compound  system  method  remark  result
mono-H-terminated Ge(111), one H per top-layer Ge  etch step (*Ge)GeI3 + I(g) → *Ge• + GeI4(g) (I• breaking the last Ge-Ge back bond), in-plane supercell area: 1.25 nm2  rev-vdW-DF2//r²SCAN+rVV10  not checked against measurements; without the halogen atom's spin-orbit coupling  E_ads of the reactant prior to reaction (more negative = stronger binding) -0.64 eV; ΔE (separated reactants → separated products, best site) -0.10 eV
amorphous Si₃N₄ with NH₂ and NH surface densities of 4.3 and 4.3 nm⁻²  etch step (*N)2SiF2 + HCl(g) → (*N)SiClF2 + *NH (HCl breaking the Si-N back bond; once the site has reacted with 1 HF), 1.16 nm² slab cell, reaction at the Si with starting bonds of 1.59 and 1.61 Å to F and 1.73 and 1.75 Å to N, of which the 1.73 Å one is cleaved  r²SCAN+rVV10  not checked against measurements; a proton is already shared or passed in the adsorbed state; one patch of a glass that a learned potential made; one site of one small amorphous model; the surface is metastable, as it has a lower form  E_ads = E(surface + reactant) − E(surface) − E(reactant) -0.94 eV
bare wurtzite ZnO(10-10)  ligand transfer O* + TaF5 → O-TaF4* + F*, which hands F to a top Zn atom (originally bonded to 3 O), 1.34 nm² cell  HSE06-D3(BJ)//r²SCAN+rVV10  not checked against measurements  E_ads of the reactant prior to reaction (more negative = stronger binding) -3.02 eV; E(product) − E(separated reactants) -2.08 eV; ΔE (separated reactants → product, best site) -2.58 eV
pristine GaP(110)  etch step *GaBr2 + Br2(g) → *GaBr2-Br + Br (on 1 P), where Br is shared with Ga (Br2 splitting its Br-Br bond; once the site has reacted with 2 Br2), lateral cell size: 1.25 nm²  RPBE//r²SCAN+rVV10  not checked against measurements  E_ads = E(surface + reactant) − E(surface) − E(reactant) 0.05 eV; E(product) − E(separated reactants) -1.76 eV
Si(110), with one H on each top Si atom  etch step (*Si)(*SiH)SiBr2 + HBr(g) → (*SiH)SiBr3 + *SiH (HBr breaking the Si-Si back bond; once the site has reacted with 1 HBr), 1.25 nm² cell  rev-vdW-DF2//r²SCAN+rVV10  not checked against measurements  E_ads = E(surface + reactant) − E(surface) − E(reactant) -0.28 eV; E(product) − E(separated reactants) -2.02 eV
otherwise clean InAs(001) with the β2(2×4) reconstruction  reaction AsH3(g) + CH3* → AsH2* + CH4(g) (exchange with a surface group; the molecule's H atom bonds to the surface group's C atom, and the rest of the molecule stays on the surface) at a surface In atom at the trench's edge, H* on an As next to the site, 2.96 nm² cell  HSE06-D3(BJ)//r²SCAN+rVV10  not checked against measurements  adsorption energy before reaction, E(adsorbed) − E(separated) -0.77 eV; net reaction energy including product desorption, from separated reactants to separated products -0.83 eV; ΔE_rxn from the separated reactants to the separated products, at the most favourable site found -1.28 eV; reaction energy ΔE, separated reactants → adsorbed products (before desorption) -1.11 eV; energy needed to release the adsorbed product into the gas phase 0.29 eV
α-cristobalite SiO2(101) with 4.9 single silanols per nm²  reaction O-Ti(OMe)3* + H2O → O-Ti(OH)(OMe)2* + MeOH (co-reactant's ligand exchange; following O-H* + Ti(OMe)4 → O-Ti(OMe)3* + MeOH; the grafted Ti is bonded to one O and one OH of the surface), 1.63 nm² cell  HSE06-D3(BJ)//r²SCAN+rVV10 with a ωB97M-V cluster correction  not checked against measurements  E(pre-reaction complex) − E(surface) − E(gas-phase reactant) -0.74 eV; reaction energy after byproduct desorption, relative to the separated reactants 0.12 eV; ΔE (separated reactants → adsorbed products, before desorption) -0.59 eV; energy change on desorption of the product molecule (adsorbed → gas) 0.71 eV
pristine monoclinic HfO₂(1̄11)  ligand transfer O* + CH3COCl → O-CO(CH3)* + Cl*, which hands Cl to a top Hf atom (originally bonded to 6 O), in-plane supercell area: 1.31 nm2  ωB97M-V//r²SCAN+rVV10  not checked against measurements  E_ads of the reactant prior to reaction (more negative = stronger binding) -1.21 eV; E(product) − E(separated reactants) -3.14 eV